We ran Boltzmann equation in PET-OMat, on a structure that the potential relaxed and DFT didn't on orthorhombic B₂CGd (Pbam) (temperature: 300) and found that its average fractional linewidth Γ/ω at T = 300 K from the phonon BTE with an ML potential is 0.44 %, its relative weight of the Wigner coherence term in κ_lat at 300 K (BTE with an ML interatomic potential) is 0.75 %, its 4ph share of the total scattering rate of heat-carrying phonons at 300 K (phonon BTE with an ML potential) is 4.5 % and its Λ50 at 300 K (phonon BTE, MLIP) is 200.4 nm.